DFT results

r2SCAN gives Mg₂Pd₂Zn₃ (space group C2/m) a plasma frequency of 7.18 eV, a root-mean-square Fermi velocity of 9.66 ×10⁵ m/s, a λ × ρ_0 of 9.67 ×10⁻¹⁶ Ω m², a plasma frequency along the direction where it is lowest of 6.51 eV, an ω_p,max of 7.61 eV and a product of resistivity and electron mean free path along the most favourable axis of 8.84 ×10⁻¹⁶ Ω m². r2SCAN gives Zr₂IrAl₃ (space group R-3m) a ρλ product along the least favorable axis of 17.3 ×10⁻¹⁶ Ω m². r2SCAN+rVV10 shifted to the HSE06 gap predicts that Cs₃Y₂ScSe₆ (space group C2/m) has a long-wavelength limit of the optical refractive index n_∞ of 2.31, a high-frequency relative permittivity of 5.36, a real part of the complex refractive index at 589 nm of 2.47, a long-wavelength birefringence of 0.074, a refractive-index anisotropy at 589 nm of 0.111 and a photon energy at which the direct absorption coefficient reaches 1 μm⁻¹ of 3.27 eV. r2SCAN gives Mg2Pd8Al (space group C2/m) a density of states at the Fermi energy of 0.30 per eV per atom. r2SCAN+rVV10 gives BaLaCuTe2Se (space group Cmcm) a band center ε_3d − E_VBM of occupied Cu states of -1.75 eV, a tellurium 5s occupation number per atom of 1.8, a band center ε_5s − E_VBM of occupied Te states of -10.36 eV, a tellurium 5p occupation number per atom of 4.9, a band center ε_5p − E_VBM of occupied Te states of -1.97 eV and a selenium 4p occupation number per atom of 4.9. r2SCAN+rVV10 gives Li₂Ba₂BiP (space group P-6m2) a V/N of 29.1 Å^3/atom. r2SCAN gives TiNi₇Sb₂As₂ (space group I4/mmm) a ρλ product along the least favorable axis of 99.3 ×10⁻¹⁶ Ω m². HSE06 gives Rb₃MgF₆ (space group I4/m) a maximum absolute local magnetic moment on F (atomic-sphere integration) of 0.25 μ_B. r2SCAN gives CaPtZn (space group Pnma) a C_abs/V of a small sphere in water (400–700 nm) of 19 μm²/μm³ and a C_abs/V of a small sphere in water (700–1350 nm) of 7.0 μm²/μm³. r2SCAN gives MgHfIn₂ (space group P4/mmm) a formation energy from the elements of -0.15 eV per atom. r2SCAN predicts that Pt₃Ge₄ (space group R-3m) has a 5d-projected local density of states at the Fermi level per eV per platinum atom of 0.20, a 4s-projected local density of states at the Fermi level per eV per germanium atom of 0.057 and a 4p-projected local density of states at the Fermi level per eV per germanium atom of 0.26. r2SCAN predicts that Sr₂TaN₃ (space group Cmcm) has a m_h* along c of 0.36 m_0, a m*_h,b of 0.76 m_0 and a hole effective mass along the a axis of 12 m_0.